Computed values

glassy InGaZnO$_{4}$, Ga atom (bonded to 4 O; 3.34 Å from the defect) at an O vacancy holding two H (charge 0; as two H on metals; the missing O was bonded to 2 In and 1 Zn; nearest metals In at 2.0 Å, In at 2.4 Å, Zn at 3.2 Å, Ga at 3.3 Å and Ga at 3.6 Å) / r2SCAN meta-GGA (remark: not checked against measurements; a learned potential made the glass; with the core hole its sign may differ) / initial-state Ga 1s core-level binding energy shift relative to the Ga average in the defect-free film -0.04 eV / initial-state Ga 1s core-level binding energy shift relative to the same atom in the defect-free structure 0.01 eV